r2SCAN predicts that a W-on-Ge substitution in rutile germanium(IV) oxide (q = +2) has a distance from W to O (the 4 nearest O) of 1.90 Å, a stretching force constant between W and O (the 4 nearest O) of 13.3 eV/Å², a distance from W to O (the 5th to 6th nearest O) of 1.92 Å and a stretching force constant between W and O (the 5th to 6th nearest O) of 10.2 eV/Å².